[r2SCAN meta-GGA] C15 NaPt₂: resistivity at 300 K of a square wire 8 nm wide in r2SCAN = 29.8 μΩ cm
[r2SCAN+rVV10] Cs₃SbS₄ [R3m]: theoretical least direct gap = 2.70 eV
[r2SCAN meta-GGA] CeRuN₂H [P4/mmm] (remark: the magnetic order is undecided): largest atomic moment = 0.37 μB, magnetisation = 0.21 T, size of the spin polarisation at Fermi level = 10 %, lead of parallel spins over the best other order = 1 meV per magnetic atom
[r2SCAN meta-GGA] Pb₂GaNbO₆ [Cmc2₁]: volume = 13 Å³/atom
[r2SCAN+rVV10] RbTlIn₃Br₅ [P1]: density = 5.41 g/cm³, cohesive energy = 2.86 eV/atom
[HSE06 hybrid DFT] Cs2Bi2Al2O7 [P-3m1]: volume = 20 Å³/atom
[r2SCAN+rVV10] Cr₂S₃ [C2/m]: density = 3.83 g/cm³, energy above competing phases = 42 meV/atom, cohesive energy = 4.36 eV/atom; vs lab value: Cr2S3 (phase not stated): density = 3.8 g/cm³ (at STP), cohesive energy = 4.05 eV per atom (heats of formation)
[r2SCAN+rVV10] ordered K₀.₅Li₀.₅I [P6₃/mmc]: volume = 34 Å³/atom
[DFT (PBEsol)] SrNiSn₂ [Cmcm]: phonon-limited resistivity at 300 K = 26 μΩ cm
[DD-r2SCANH with spin-orbit coupling] TlLaCd₃Se₅ [P3m1]: excess of the least direct gap over the band gap by DD-r2SCANH = 0.10 eV
[phonons alone in r2SCAN, at 300 K] LaMgCd2 [Fm-3m]: mean free path of electrons at 300 K in r2SCAN = 9.9 nm
[r2SCAN meta-GGA] B20 RhGe: root-mean-square Fermi velocity = 3.45 10⁵ m/s
[HSE06 hybrid DFT] K3Si3B2O10Cl [P1]: theoretical band gap = 6.7 eV
[HSE06 hybrid DFT] Li₆SrCa₂O₆ [R3̄]: theoretical band gap = 6.2 eV
[r2SCAN+rVV10] ternary skutterudite Rh₂Ge₃Se₃ [R3̄]: net magnetic moment = 0.0 μB/atom
[r2SCAN meta-GGA] LaSbO₃ [P2₁/c]: net magnetic moment = 0.0 μB/atom